With scalar-relativistic PBE0, we obtain for the Ar–Tc pair (neutral atoms, isolated) (lowest electronic state found, spin-unrestricted) (remark: unlike r2SCAN's) a 2M_S at R = 2 Å of 3.